Simulation summary

At the PET-OMat-S (machine-learned potential) level, Co4ZrP2 (P42/mnm) shows a mean atomic volume of 12.0 A^3/atom.

According to HSE06, a Ge-on-As substitution (GeAs) (site 4 of 4) in Al2Ga3PAs4 (P1) (1 in 12) has a calculated largest gap near EF of 1.646 eV and a calculated HOMO-LUMO gap of 0.000 eV.